Q: What does PET-OMat-S (machine-learned potential) give for InAgGa2S4 (space group I4/m)?
A: The mixing energy relative to InGaS2 and AgGaS2 in the I4/mcm structure is 9.958 meV atom⁻¹.